Q: What does DFT (PBEsol) give for Sn2Mg2As3(11-20) (R3m, No. 160) (6.1 Å thick)?
A: The E_vac − EF is 4.2 eV.